Compound & Space group & Case & Method & Remark & b(⁹¹Zr) (axial hf coupling, A∥ = a + 2b) [MHz] \\
\hline
monoclinic zirconium oxide & - & Ru-on-Zr substitution (Ru_Zr), charge -1, spin 1/2, about C1 symmetry, nucleus: Zr with 7 O at 2.05 to 2.29 Å, 3.33 Å from the atom with the most spin & DD-PBE0 on HSE06 geometries & hardly checked against measurements for such a metal; the isotropic part lacks core polarization & -0.73 \\
hafnium zirconate & Pc & W-Mg pair (W_Hf–Mg_Hf), polar orthorhombic phase, Hf and Zr in alternate (001) planes, charge -2, spin 1, about C1 symmetry, nucleus: Zr with 7 O at 2.07 to 2.31 Å, 3.4 Å from the atom with the most spin & hybrid DFT (HSE06) & hardly checked against measurements for such a metal; the isotropic part lacks core polarization & -0.50 \\